* rhombohedral CsRb2BiF6 (space group R3, rhombohedral), -0.5% (0001) biaxial strain: HSEsol V/N 23.0 A^3/atom
* trigonal Bi3Sb2Se (space group P-3m1, trigonal): SCAN V/N 30.5 A^3/atom
* tetragonal CsRbTe (space group P4/nmm, tetragonal), +1.5% (001) biaxial strain: r2SCAN V/N 56.9 A^3/atom
* W5Mo (space group Cmmm): PET-OMat-S (machine-learned potential) V/N 16.1 A^3/atom
* YCuOSe (space group P4/nmm), at 10 GPa: r²SCAN+rVV10 V/N 14.8 A^3/atom
* tetragonal BaAuZn2Sn (space group I4mm, tetragonal): AM05 V/N 23.5 A^3/atom
* monoclinic MgRuSi2O6 (space group C2/m, monoclinic): PBEsol V/N 10.5 A^3/atom
* TiAuIn2 (space group P4/mmm), -2.4% uniaxial strain along [001]: MS2 V/N 18.6 A^3/atom